Computed values

C7H9FN2O2 in P-1 | HSE06 hybrid DFT | theoretical least direct gap 4.42 eV | theoretical band gap with spin-orbit coupling 4.28 eV
rubidium lithium erbium chloride (RbLiErCl5) in C2/c | HSE06 hybrid DFT (remark: 4f levels left out) | theoretical least direct gap 6.44 eV
C5H8BrCuF2NO2 in P2_1/m | HSE06 hybrid DFT | theoretical least direct gap 4.00 eV
Cs4AtCl3 in Cmmm | HSE06 hybrid DFT | theoretical least direct gap 4.70 eV | theoretical band gap with spin-orbit coupling 3.99 eV | theoretical least direct gap with spin-orbit coupling 3.99 eV